Simulation summary

* InGa$_{2}$AlO$_{6}$ [R3, No. 146], -1.2% (0001) biaxial strain: SevenNet-0 (machine-learned potential) energy relative to the unstrained cell 3.724 meV/atom, mean in-plane stress, positive in tension -4.801 GPa
* Al$_{2}$PAs [Cm, No. 8], +1% [100] uniaxial strain: GFN1-xTB (tight binding) energy relative to the unstrained cell 0.697 meV/atom, uniaxial stress, positive in tension 1.040 GPa
* Co2PtNiSi4 [Pm], +1.2% uniaxial strain along [010]: GFN1-xTB (tight binding) (remark: doubtful: it relaxed to a cell whose proportions differ from the given one's by over 8%) energy relative to the unstrained cell 0.590 meV/atom, uniaxial stress, positive in tension 0.868 GPa
* ScGe$_{2}$SbSe$_{5}$ [P3m1, No. 156], -3% [1-100] uniaxial strain: DFT (LDA) energy relative to the unstrained cell 5.545 meV/atom, uniaxial stress, positive in tension -2.552 GPa
* TiWAl$_{6}$ [C2/m, No. 12], uniaxial [010] strain of +3%, laterally clamped: EAM (force field) (remark: doubtful: it relaxed to a cell whose proportions differ from the given one's by over 8%) energy relative to the unstrained cell 3.892 meV/atom, uniaxial stress, positive in tension 2.068 GPa
* L10 PtZn [P4/mmm, No. 123], +2% biaxial (001) strain at constant perpendicular cell length: PET-OMat-S (machine-learned potential) energy relative to the unstrained cell 13.04 meV/atom, mean in-plane stress, positive in tension 6.805 GPa
* Fe$_{2}$Co$_{3}$Pt$_{3}$ [P-4m2, No. 115], applied [001]–[100] shear of +3%: EAM (force field) energy relative to the unstrained cell 3.082 meV/atom, shear stress 2.670 GPa
* MgCd$_{2}$SeTe$_{2}$ [P3m1, No. 156], -2.4% [1-100] uniaxial strain: BLYP energy relative to the unstrained cell 2.581 meV/atom, uniaxial stress, positive in tension -0.943 GPa
* MgGeO3 [C2/m], -1% biaxial strain in the (001) plane: rigid-ion Morse (force field) energy relative to the unstrained cell 1.849 meV/atom, mean in-plane stress, positive in tension -2.672 GPa
* Zn$_{5}$S$_{2}$Se$_{2}$Te [I-4m2, No. 119], +1% [001] uniaxial strain: DFT-PBEsol energy relative to the unstrained cell 0.296 meV/atom, uniaxial stress, positive in tension 0.511 GPa
* baddeleyite-type TiO2 [P21/c], -1% biaxial strain in the (010) plane: PET-OMat-S (machine-learned potential) energy relative to the unstrained cell 1.513 meV/atom, mean in-plane stress, positive in tension -2.525 GPa
* cubic strontium titanate [Pm-3m, No. 221], -1% (001) biaxial strain: DFT-PBE energy relative to the unstrained cell 2.960 meV/atom, mean in-plane stress, positive in tension -3.683 GPa
* MgZn3O4 [Amm2], -3% uniaxial strain along [010], other dimensions held: DFT-PBE energy relative to the unstrained cell 6.424 meV/atom, uniaxial stress, positive in tension -5.054 GPa
* PbSiGe2 [Pmm2], +4.5% uniaxial strain along [100], other dimensions held: DFT-PBE energy relative to the unstrained cell 14.10 meV/atom, uniaxial stress, positive in tension 3.529 GPa
* CuAu-ordered Ga$_{2}$PAs [P-4m2, No. 115], +2% biaxial (100) strain at constant perpendicular cell length: DFT-PBEsol energy relative to the unstrained cell 8.687 meV/atom, mean in-plane stress, positive in tension 3.442 GPa
* SnSi$_{7}$ [Amm2, No. 38], +2% biaxial (001) strain at constant perpendicular cell length: LAK energy relative to the unstrained cell 10.73 meV/atom, mean in-plane stress, positive in tension 3.771 GPa
* MgCd2ZnS4 [Pm], +2.4% biaxial strain in the (001) plane: PET-OMat-S (machine-learned potential) energy relative to the unstrained cell 7.489 meV/atom, mean in-plane stress, positive in tension 2.056 GPa
* Li4AuCuSb2 [R3m], +3% biaxial strain in the (0001) plane, other dimensions held: optB88-vdW energy relative to the unstrained cell 12.24 meV/atom, mean in-plane stress, positive in tension 3.479 GPa
* Sr2HfTiO6 [P4/m], -0.5% uniaxial strain along [001]: DFT-PBEsol energy relative to the unstrained cell 0.322 meV/atom, uniaxial stress, positive in tension -1.529 GPa
* lanthanum lutetium oxide (LaLuO$_{3}$) [P3m1, No. 156], -1.6% (0001) biaxial strain: MACE-MPA-0 (machine-learned potential) energy relative to the unstrained cell 6.012 meV/atom, mean in-plane stress, positive in tension -4.218 GPa
* CuCd [Pm-3m, No. 221], +1.5% (001) biaxial strain: optB88-vdW (remark: doubtful) energy relative to the unstrained cell 1.749 meV/atom
* MnFeNi2 [Pmmm], +1.5% biaxial strain in the (010) plane: MEAM (force field) energy relative to the unstrained cell 3.244 meV/atom, mean in-plane stress, positive in tension 2.932 GPa
* CuPt-ordered InGaAs$_{2}$ [R3m, No. 160], -1% (0001) biaxial strain: MACE-MPA-0 (machine-learned potential) energy relative to the unstrained cell 1.847 meV/atom, mean in-plane stress, positive in tension -1.119 GPa
* Co$_{2}$Ir$_{2}$NiCu$_{3}$ [P1, No. 1], +1.6% (001) biaxial strain: MACE-MPA-0 (machine-learned potential) energy relative to the unstrained cell 7.165 meV/atom, mean in-plane stress, positive in tension 5.555 GPa
* C49 titanium disilicide [Cmcm, No. 63], -1% [010] uniaxial strain: MACE-MPA-0 (machine-learned potential) energy relative to the unstrained cell 0.857 meV/atom, uniaxial stress, positive in tension -1.933 GPa
* TaNbN2 [P-3m1], -1.2% biaxial strain in the (0001) plane: PET-OMAD-S (machine-learned potential) energy relative to the unstrained cell 5.855 meV/atom, mean in-plane stress, positive in tension -7.709 GPa
* Zr$_{2}$TiGeO$_{8}$ [Cm, No. 8], +2% (100) biaxial strain: DFT-r2SCAN energy relative to the unstrained cell 6.213 meV/atom, mean in-plane stress, positive in tension 3.934 GPa
* GdTiGe [I4/mmm], -1% biaxial strain in the (001) plane: PET-OMat-S (machine-learned potential) energy relative to the unstrained cell 1.864 meV/atom, mean in-plane stress, positive in tension -1.398 GPa
* BiSbSeTe2, sheet, +1% biaxial strain in its plane: DFT-PBE energy relative to the unstrained cell 1.391 meV/atom, mean in-plane stress, positive in tension 0.717 N/m
* W$_{3}$MoFe$_{8}$ [P3m1, No. 156], +1% (10-10) biaxial strain: EAM (force field) energy relative to the unstrained cell 3.172 meV/atom, mean in-plane stress, positive in tension 3.915 GPa
* CdZn4S4Te [R3m], -1% biaxial strain in the (0001) plane: Stillinger-Weber (force field) energy relative to the unstrained cell 2.775 meV/atom, mean in-plane stress, positive in tension -1.995 GPa
* SnGeBi2Te5 [R3m], -1.5% biaxial strain in the (0001) plane: rev-vdW-DF2 energy relative to the unstrained cell 3.278 meV/atom, mean in-plane stress, positive in tension -1.043 GPa